Computed values

At the DFT (r2SCAN) level, a platinum-for-lanthanum substitution (Pt_La) in rhombohedral perovskite LaAlO3 shows a nearest-neighbour distance dNN of Pt (neighbour: O), charge +3 of 1.98 Å, a Pt displacement from the ideal lattice site, charge state +3 of 0.86 Å, a nearest-neighbour distance dNN of Pt (neighbour: O), charge +1 of 1.92 Å, a Pt displacement from the ideal lattice site, charge state +1 of 0.91 Å, a nearest-neighbour distance dNN of Pt (neighbour: O), charge 0 of 2.07 Å and a Pt displacement from the ideal lattice site, charge state 0 of 0.87 Å.
According to hybrid DFT (HSE06), platinum at an interstitial site (Pt_i) in ceria (CeO2) (remark: this charge state isn't settled) has a nearest-neighbour distance dNN of Pt (neighbour: O), charge +6 of 2.08 Å, a nearest-neighbour distance dNN of Pt (neighbour: O), charge +4 of 2.03 Å and a nearest-neighbour distance dNN of Pt (neighbour: O), charge +2 of 2.03 Å.